1. antimony sulfobromide (SbSBr) (C2/m): SG4 theoretical maximum gap around the Fermi energy 1.326 eV, theoretical highest occupied to lowest unoccupied eigenvalue gap 1.326 eV [experiment: SbSBr (Pnma): band gap = 2.2 eV (single crystal, photoconductivity spectrum)]
2. Sc2AlNbO7 (Cm): vdW-DF3-opt1 (remark: doubtful) CBM effective mass 2.17 m_0
3. NiGa3 (P42/mnm): LDA (remark: doubtful: it includes the strain energy of another functional's geometry) formation energy per atom -0.23 eV/atom
4. HgBiAs (P3m1), (11$\bar{2}$0) surface plane, 10.2 Å thick film: HSE (remark: doubtful: this k-mesh is coarse for a metal) E$_{vac}$ − E$_{VBM}$ 4.51 eV
5. Li$_3$Tl (Fm$\bar{3}$m), neutral lithium monovacancy (VLi) (next to 4 Li and 4 Tl), Li-rich environment, 32 atoms per supercell: r²SCAN ΔE$_f$ 0.98 eV
6. Ti$_2$CoGa (P4/mmm), (110) surface plane, 5.9 Å thick film: r²SCAN D(E) averaged from about 0.2 eV below to about 0.2 eV above E$_F$ 0.762 states/eV per atom
7. CsRb$_3$Pd$_2$H$_8$ (P$\bar{4}$): r²SCAN CBM effective mass 0.99 m_0
8. Sn2Ge2STe3 (Pm), neutral Sn vacancy (2-fold site), 32-atom cell: HSE theoretical highest occupied to lowest unoccupied eigenvalue gap 0.000 eV
9. Nb$_3$AsP$_2$ (Fdd2), (100) surface plane, 3.6 Å thick film: HSE (remark: doubtful) E$_{vac}$ − E$_{VBM}$ 4.70 eV
10. H$_2$CuSeO$_5$ (P$\bar{1}$), phosphorus substitutional on oxygen (PO) (site 5 of 5), site fraction 1/20: DD-r2SCANH theoretical highest occupied to lowest unoccupied eigenvalue gap 2.371 eV, total spin moment m$_s$ of the cell 5 Bohr magnetons, largest local spin magnetic moment μ$_{spin}$ 0.825 Bohr magnetons
11. SrAg$_2$S$_2$ (Fddd), potassium substitutional on strontium (KSr), site fraction 1/6: OFR2 (remark: doubtful: it includes the strain energy of another functional's geometry) substitution energy E$_{sub}$ 2.97 eV
12. Yb$_2$Pd$_5$Pt (I4/mmm): LDA volume 15.4 A^3/atom
13. MnBiO$_4$ (Cmmm): r²SCAN volume 12.0 A^3/atom
14. AgCd$_2$AlTe$_4$ (I$\bar{4}$2m): HSE Hill shear modulus 16.03 GPa, VRH Young's modulus 42.65 GPa, elastic tensor component C$_{11}$ 55.79 GPa, elastic tensor component C$_{12}$ 34.55 GPa, elastic tensor component C$_{13}$ 35.55 GPa, elastic tensor component C$_{33}$ 54.76 GPa
15. Th$_2$Pd$_2$In (P4/mbm), (100) surface plane, 3.9 Å thick film: GGA-PBEsol D(E) averaged from about 0.2 eV below to about 0.2 eV above E$_F$ 1.179 states/eV per atom
16. MgNi$_4$Zn (F$\bar{4}$3m): HSE12s D(E) averaged from about 0.4 eV below to about 0.4 eV above E$_F$ 0.585 states/eV per atom
17. MnPd$_8$ (I4/mmm), (110) surface plane, 11.6 Å thick film: GGA-PBEsol theoretical VBM–CBM gap 0.00 eV
18. FeCo$_2$PtNi$_4$ (P4mm), neutral iron on the cobalt site (FeCo), supercell of 32 atoms: r²SCAN D(E) averaged from about 0.4 eV below to about 0.4 eV above E$_F$ 0.802 states/eV per atom, DOS spin polarization near E$_F$ -62.21 %, total spin moment m$_s$ of the cell 39.9 Bohr magnetons, largest local spin magnetic moment μ$_{spin}$ 2.995 Bohr magnetons
19. SiGe$_3$C$_4$ (Amm2): N12 polycrystalline longitudinal sound velocity 8.441 km/s, polycrystalline transverse sound velocity 5.124 km/s, θ$_D$ from elastic constants 740.4 K
20. Ni$_7$Al (Fm$\bar{3}$m), neutral boron in an interstitial position ($\mathrm{B_{i}}$), supercell of 32 atoms: r²SCAN (remark: doubtful) total spin moment m$_s$ of the cell 14.12 Bohr magnetons
21. TlSe-type InGaSe$_2$: PET-MAD-S 1.6 (machine-learned potential) volume 26.1 A^3/atom
22. Pd$_3$In$_2$S$_2$ (R$\bar{3}$m): AM05 D(E) averaged from about 0.4 eV below to about 0.4 eV above E$_F$ 0.441 states/eV per atom
23. dimolybdenum carbide (Mo$_2$C) (Pbcn), (110) surface plane, 7.4 Å thick film: HISS (remark: doubtful: it includes the strain energy of another functional's geometry) E$_{surf}$ 3.22 J/m^2
24. SiTe (P-3m1), I substituting for Te (site 3 of 3), 1 in 24: PET-OMat-S (machine-learned potential) (remark: doubtful: it includes the strain energy of another functional's geometry) substitution energy E$_{sub}$ 0.20 eV